* rhombohedral HfMg2GeO6 [R3], ordering with R3 symmetry, 54% of pairs unlike: DFT (PBEsol) E_rel (reference: R3 ordering, 46% unlike pairs) 20.08 meV/atom